Calculated properties

Crystal & Symmetry & System & Theory & Remark & Result \\
\hline
diamond (carbon) & - & substitutional gold atom, charge +2, spin 1/2, about C3v symmetry, nucleus: C with 3 C at 1.50 Å and 1 Au at 1.89 Å, with the most spin & r2SCAN on HSE06 geometries & in a test radical the isotropic part was over 25% off the all-electron value & isotropic HFCC for ¹³C 96.4 MHz; ¹³C anisotropic hyperfine parameter b (A∥ = a + 2b) 53.4 MHz \\
bilayer of GaSe-type GaInS2 (S-In-Ga-S from the bottom) on GaSe-type GaInS2 (S-Ga-In-S from the bottom) in AbbA AbbA stacking & - & sites labeled bottom to top, uppercase for anions and lowercase for cations & LDA & not checked against measurements & total energy minus that of the AbbA BccB stacking sequence 57.79 meV per unit cell; perpendicular distance between facing atomic planes of neighbouring layers 3.596 Å \\
diamond cubic Si & Fd-3m & vacancy of Si next to interstitial Li, charge +1, spin 1, about C3v symmetry, nucleus: Si with 3 Si at 2.35 to 2.36 Å, 3.93 Å from the atom with the most spin & PBEsol on HSE06 geometries & rough, as it's sensitive to the k-mesh; the isotropic part lacks core polarization & isotropic hyperfine constant a(²⁹Si) -1.59 MHz; axial component b of the ²⁹Si hyperfine tensor (A∥ = a + 2b) 1.74 MHz \\
clean Mo(110) & - & surface Mo atom (bonded to 10 Mo, and to O of the adsorbate; 0.2 Å above the adsorbate-free surface's top heavy atom) beside intact adsorbed Hf(MeCp)2Me(OMe), adsorbed at a surface density of 0.65 × 10¹⁴ per cm² & r2SCAN+rVV10 & partly dissociated, with a bond stretched by over 18%; at best metastable, as a reacted form is lower & d$_{min}$(Mo–Mo) 2.71 Å; maximum Mo–Mo bond length 3.20 Å; Mo–O(ads) bond length 2.16 Å \\
non-crystalline In–Ga–Zn oxide with [In]:[Ga]:[Zn] = 3:2:1 & - & 12 O atoms (those within 4 Å of the defect) at an O vacancy holding one H (charge -1; as H on metal; the missing O was bonded to 1 In, 2 Ga and 1 Zn; nearest metals Ga at 1.8 Å, Ga at 2.2 Å, In at 2.5 Å, Ga at 3.0 Å and Zn at 3.2 Å) & r²SCAN & not checked against measurements; a learned potential made the glass; it may ionize in a larger cell; metals trap two of the electrons, and in HSE06 such forms are almost never as stable as charge +1; includes a lasting rearrangement of the glass; without the cell's charged background, about 0.2 eV higher per unit of positive charge & initial-state contribution to the mean oxygen 1s binding-energy shift from the same atoms in the absence of the defect -0.07 eV \\
monoclinic HfO2 & P21/c & La on Hf's site next to interstitial Li, in its lowest form at each charge & HSE & the supercell may bias an open shell's anisotropy; not checked against measurements & change in formation energy per unit tensile biaxial strain in the (001) plane for charge state +1 with the Fermi level at the valence band maximum -242 meV/%; slope of defect formation energy vs. tensile strain, uniaxial stress along [100], charge +1, Fermi level at the valence band edge -64 meV/% \\
a-GaZnO (Ga:Zn = 1:2) & - & O atom (bonded to 3 Ga; 3.80 Å from the defect) at an O vacancy holding one H (charge +1; as H on metal; the missing O was bonded to 2 Ga and 1 Zn; nearest metals Ga at 2.1 Å, Zn at 2.3 Å, Ga at 2.4 Å, Ga at 3.0 Å and Zn at 3.2 Å) & r²SCAN & such values missed their lab check; a learned potential made the glass; includes a lasting rearrangement of the glass & ¹⁷O quadrupolar coupling constant C_Q 4.48 MHz; EFG asymmetry parameter η 0.33 \\
the reactant complex of the gas-phase protolysis Sn(NH2)2Cl2 + NH3 → Sn(NH2)3Cl + HCl & - & singlet & r2SCAN-D4//ωB97X-D3(BJ) & not checked against measurements & 298 K enthalpy referenced to the isolated reactants -52.6 kJ/mol \\
tetragonal (P42/nmc) Hf0.5Zr0.5O2 with N on 3.12% of the anion sites and compensating vacancies on 1.56% of the O sites & - & clamped to the polar phase's (111) plane at +2% biaxial strain, in its own lowest orientation, one quasi-random Hf16Zr16O61N2 cell & HSE06 on r2SCAN+rVV10 geometries & the same calculation in r2SCAN+rVV10 missed its lab check; the tetragonal cell is distorted, and is tetragonal only on average & energy relative to the polar orthorhombic Pca2_1 film 11.9 meV per formula unit \\
H loss from adsorbed NH$_3$ to give NH$_2$* and H* on Ir(111) after preadsorption of 1.2 C5H5 per nm² & - & simulation cell of 1.61 nm² in the surface plane & optB88-vdW//rev-vdW-DF2 & the same calculation in rev-vdW-DF2 missed its lab check on clean surfaces' barriers; the clean surface's cell may differ in width & ΔE$_a$,app (covered − clean), with gas-phase reference states 0.18 eV \\
CH$_3$C(CH)NC(CH$_2$)NC(CH$_2$)CH$_2$* → CH$_3$C(C)NC(CH$_2$)NC(CH$_2$)CH$_2$* + H* on Al/Cu-terminated η2-CuAl(001) (axes b < c < a) & - & - & optB88-vdW//rev-vdW-DF2 & the same calculation in rev-vdW-DF2 missed its lab check & forward activation barrier from the adsorbed reactant 1.46 eV \\
m-zirconia & - & carbon interstitial, total magnetic moment 1 μB for q = -1 and 0 μB for q = -2, metastable configuration at q = -1 & HSE & one charge is never the lowest (negative U); the host also self-traps holes; such energies were too low in their lab check & E$_{em}$ for hole capture at q = -2 (vertical, if radiative) 2.13 eV; vertical optical transition energy for hole ionization at q = -1 4.32 eV \\
gas-phase DI channel e⁻ + CrOCl$_4$ → 2e⁻ + CrCl$_4$⁺ + O & - & - & CCSD(T)//ωB97X-D3(BJ) & not checked against measurements; some of this molecule's thresholds have a large triples correction & thermodynamic threshold (T = 0 K) 12.33 eV \\
a-InZnO (In:Zn = 1:1) & - & In atom (with a share of the trapped electrons; neighbours O at 2.18, 2.23, 2.25 and 2.60 Å; nearest metal In at 3.07 Å; 1.58 Å from the defect) at an O vacancy with one H 2.2 Å away (charge -1; as H on metal; the missing O was bonded to 2 In and 1 Zn; the metals nearest to the vacant site are In at 1.6 Å, In at 1.8 Å, Zn at 2.3 Å, In at 3.2 Å and In at 3.3 Å) & LAK on r2SCAN geometries & such values missed their lab check, which had only other elements; a learned potential made the glass; the structure isn't a minimum in HSE06; it may ionize in a larger cell; metals trap two of the electrons, and in HSE06 such forms are almost never as stable as charge +1 & C_Q (e²qQ/h) of ¹¹⁵In -271 MHz; EFG asymmetry parameter η 0.54 \\
Ga–P bond cleavage in Ga(OH)$_2$(H$_2$O)-PH$_2$ (a cluster model of GaP) by H$_3$PO$_4$ in aqueous solution & - & no further explicit waters, etchant at 1 mol/L, a path on which the metal first binds the new group & PBE0-D3(BJ)/SMD//B3LYP-D4 & this method missed its lab check; the change with temperature is unreliable; the metal has fewer neighbors than in many solids, so may react far more easily than its film; the metal may hold too few waters; ωB97M-V's barriers on metals are below measured ones & lg(k/s⁻¹) per bond from Eyring theory at 80 °C and c(etchant) = 1 mol/L 5.6; lg(k/s⁻¹) per bond from Eyring theory at 160 °C and c(etchant) = 1 mol/L 6.9 \\
the reaction Sc(MeCp)3* → Sc(cyclo[C(CH2)CHCHCHCH])(MeCp)2* + H* on Al/Sc-terminated Al3Sc(111) precovered with 15.3 Al per nm² & - & 2.03 nm² cell & harmonic transition-state theory on RPBE//rev-vdW-DF2 & the surface itself rearranges; may be too fast, as any rise to the separated fragments isn't counted & lg(k$_{fwd}$/s⁻¹) at 200 °C 1.5; lg(k$_{fwd}$/s⁻¹) at 300 °C 3.5; lg(k$_{fwd}$/s⁻¹) at 400 °C 4.8; log10 of the probability of reaction per surface impingement from the gas at 300 °C -15.9 \\
uncoated beta-Ga$_2$O$_3$(010) & - & ordered monolayer of the amine C4H11N (R-NH2 → RNH2*, R = butyl), 2.91 molecules/nm², 2 per cell & rev-vdW-DF2 & this kind of calculation missed its lab check; includes a rearrangement of the surface & z$_{max}$(molecules) − z$_{max}$(uncoated surface), excluding H atoms 4.0 Å \\
transition state of the gas-phase reaction CoCp2 + SiF(OSiH3)3 → CoCpF + Si(OSiH3)3(cyclo[CHCHCHCHCH]) & - & doublet path; second reactant: a molecular model of a fluoride; surface modeled: silica & ωB97X-D3(BJ) & spin-contaminated & imaginary frequency ν‡ (absolute value) 186 cm⁻¹; Hirshfeld group charge Q of the atoms originating from the first reactant 0.16 e; fragment spin population of reactant 1 0.98 \\
Mn_3 cluster on the clean ZrN(100) surface & - & most stable flat-lying geometry & r2SCAN+rVV10 & its magnetic state differs between methods & shortest Mn-Mn distance in the cluster 2.85 Å; distance to the nearest surface N atom 2.06 Å; q$_B$(cluster) -0.08 e; cluster net spin magnetic moment from Hirshfeld analysis 14.0 μB; adhesion energy relative to the free cluster frozen in its supported geometry (positive = bound) 5.97 eV \\
SiOₓ (amorphous, x = 1.5, cell formula Si$_{44}$O$_{66}$) & - & reaction Si-Si + HCl → Si-Cl + H-Si of one molecule with one Si-Si bond, one typical site, d(Si–Si) = 2.37 Å, attacked Si bound to 3 O + 1 Si, leaving Si to 2 O + 2 Si, ∠(attacked–leaving–neighbor) = 99°, 109°, 117° & r2SCAN+rVV10 & this method missed its lab check on reaction energies; the glass is a bond-switching model & Gibbs free energy of reaction at 25 °C with each gas at 1 bar -0.03 eV; Gibbs free energy of reaction at 400 °C with each gas at 1 bar 0.57 eV; Gibbs free energy of reaction at 900 °C with each gas at 1 bar 1.34 eV \\
gas-phase reaction VOCl$_3$ + CH$_3$OH → VO(CH$_3$O)Cl$_2$ + HCl & - & - & transition-state theory with Eckart tunneling on r2SCAN-D4//ωB97X-D3(BJ) & the same calculation in ωB97M-V missed its lab check on rates & log10(k$_∞$/cm³ molecule⁻¹ s⁻¹) at 100 °C -17.3; log10(k$_∞$/cm³ molecule⁻¹ s⁻¹) at 200 °C -16.6; log10(k$_∞$/cm³ molecule⁻¹ s⁻¹) at 300 °C -16.1; log10(k$_∞$/cm³ molecule⁻¹ s⁻¹) at 400 °C -15.8 \\
Y,V co-doped antipolar orthorhombic Pbca HfO$_2$ with 3.12% Y and 3.12% V on the cation sites & - & σ = 0, single SQS configuration, Hf$_{30}$YVO$_{64}$ & GGA-PBEsol & not checked against measurements & ΔE vs. Pca2_1 -13.1 meV per formula unit \\
theta-alumina & - & defect pair of fluorine replacing oxygen and gallium replacing aluminum, charge 0, spin 1/2, on the Al site with 4 O at a mean 1.77 Å and the O site with 3 Al at a mean 1.83 Å, about Cs symmetry, nucleus: O with 3 Al at 1.73 to 1.88 Å, 4.11 Å from the atom with the most spin & r2SCAN on HSE06 geometries & this charge is never the stable one; in a test radical the isotropic part was over 25% off the all-electron value & isotropic ¹⁷O hyperfine constant A$_{iso}$ -11.0 MHz; axial component of the ¹⁷O hyperfine tensor, (A∥ − A$_{iso}$)/2 -0.71 MHz \\
non-crystalline In–Ga–Zn oxide with [In]:[Ga]:[Zn] = 2:3:1 & - & Zn atom (bonded to 5 O; 2.84 Å from the defect) at interstitial H (charge +1; as a hydroxyl; nearest metals Ga at 2.5 Å, Zn at 2.6 Å, Zn at 2.8 Å, In at 2.9 Å and In at 2.9 Å) & r²SCAN & not checked against measurements; a learned potential made the glass; without the cell's charged background, about 0.2 eV higher per unit of positive charge; with the core hole its sign may differ & initial-state Zn 1s core-level binding energy shift relative to the Zn average in the defect-free film -0.47 eV; Zn 1s binding energy shift in the initial-state approximation, relative to the same atom without the defect 0.13 eV \\
clean Rh(111) & - & reaction ZnEt* → Zn* + Et* (further dissociation; following ZnEt2 → ZnEt* + Et*; the grafted Zn is bonded to three Rh of the surface), 0.99 nm² slab cell & r2SCAN+rVV10 & not checked against measurements; r2SCAN+rVV10's magnetism here may be an artefact & activation energy 0.36 eV; ΔE‡_rev 0.21 eV \\
clean wz-ZnO(10-10) surface & - & ordered monolayer of the carboxylic acid C5H10O2 (R-COOH → RCOO* + H*, R = butyl, H* on a surface anion) & rev-vdW-DF2 & not checked against measurements; a small difference, which magnifies errors & grafting energy per additional molecule between grafting densities of 2.98 and 3.98 nm⁻² (negative = favourable) -1.6 eV; grafting energy per additional molecule between grafting densities of 3.98 and 4.47 nm⁻² (negative = favourable) -1.1 eV \\
zinc-blende gallium antimonide & - & defect pair of silicon replacing antimony and an antimony-site vacancy, charge +2, Cs symmetry, local vibrational mode: the highest of 3, mainly a stretch of Ga-Si & PBEsol at r2SCAN's lattice & - & harmonic wavenumber for a supercell of 64 lattice sites with single-k-point sampling 372 cm⁻¹ \\
a-GaZnO (Ga:Zn = 2:1) & - & O atom (bonded to 3 Ga at 1.84 to 2.00 Å), quenched sample no. 8, free of defects & LAK on r2SCAN geometries & such values missed their lab check; a learned potential made the glass & ¹⁷O quadrupolar coupling constant C_Q 4.04 MHz \\
the reaction Sc(Me-amd)Cp2(g) + 1/2 Si2Cl6(g) → ScSi(s) + 2 CpH(g) + 2 C2H2(g) + N2(g) + 3 HCl(g) & - & Me-amd: N,N'-dimethylacetamidinate & CCSD(T) with measured sublimation enthalpies and rev-vdW-DF2's formation energy of the solid & - & enthalpy of reaction at 298 K 9.50 eV \\
cubic indium oxide & - & zinc replacing indium, In site, CN = 6 (O), d$_{avg}$ = 2.19 Å, M = 1 μB (q = 0), 0 μB (q = -1), metastable at q = 0 & r²SCAN & the same atoms are lower as another defect; such values missed their lab check & effective phonon energy ħΩ in charge state 0, along the 0/-1 configuration coordinate 32 meV; Franck–Condon relaxation energy in charge state -1 after a vertical transition from charge state 0 0.50 eV; Huang–Rhys factor in charge state -1, starting from the geometry of charge state 0 11; effective phonon energy ħΩ in charge state -1, along the 0/-1 configuration coordinate 37 meV; emission FWHM at 0 K for electron capture in charge state 0 0.39 eV \\
oxidation of the Ge–Sn bond in the GeSn cluster model GeH$_2$(OH)-SnH$_3$ by H$_2$O$_2$ in aqueous solution & - & with 3 extra explicit solvent waters and 1 molar etchant, an alternative (concerted oxidation) to the lowest-lying pathway found & LC-ωPBE-D3(BJ)/SMD//B3LYP-D4 & this method missed its lab check & ΔG‡ at 25 °C (maximum rise in G from the reactants or any prior minimum) 158.0 kJ/mol \\
a free-standing (100) film of 6 cation layers cut from polar orthorhombic (Pca21) Hf0.5Zr0.5O2 & - & polar axis c, Hf and Zr in alternate planes, 1×2 cell, bare, doped with 2 Ga for Hf and 1 O vacancy per 51 Å² cell, dopants in the second cation layer at the face with the lower vacuum level before doping & r2SCAN on r2SCAN+rVV10 geometries & not checked against measurements; the doped film is only metastable & energy of solution per Ga ion, β-Ga$_2$O$_3$ taken up, monoclinic HfO$_2$ given off 0.501 eV per Ga; doping-induced change in the work function difference between faces (initially higher vacuum-level face minus initially lower) -0.05 eV \\